Computed values

Q: What does r²SCAN give for Pd7PtSn (space group Fmm2)?
A: The density of states within about 0.4 eV of the Fermi level is 0.963 states/eV per atom and the energy of mixing from Pd8Sn and Pt8Sn in the I4/mmm structure is -2.219 meV/atom.

Q: What does OFR2 give for a neutral vacant S site (site 1 of 3) in NbW3S6Se2 (space group P-6m2) (36 atoms per supercell)?
A: The density of states within about 0.4 eV of the Fermi level is 0.248 states/eV per atom.

Q: What does rVV10 give for PtTeSe4 (space group C2/m)?
A: The density of states within about 0.4 eV of the Fermi level is 0.390 states/eV per atom.

Task: estimate the r²SCAN+SOC result for Pd replacing Al (site 3 of 3) in WAl5 (space group P6322) (1 out of 30) (remark: doubtful: the average over energy may be far from the value at the Fermi level itself, and can even change the other way).
Answer: density of states within about 0.4 eV of the Fermi level 0.234 states/eV per atom